hybrid DFT (HSE06) run on monoclinic HfO2 (space group P21/c), N on O's site next to S on O's site, charge 0, spin 1/2, on the O site with 4 Hf at a mean 2.20 Å and the O site with 3 Hf at a mean 2.08 Å, about C1 symmetry, nucleus: Hf with 6 O at 2.04 to 2.25 Å and 1 N at 2.33 Å, 2.33 Å from the atom with the most spin (remark: this charge is never the stable one; the isotropic part lacks core polarization) finished: isotropic component of the ¹⁷⁷Hf hyperfine tensor = 52.4 MHz, ¹⁷⁷Hf anisotropic hyperfine parameter b (A∥ = a + 2b) = 8.02 MHz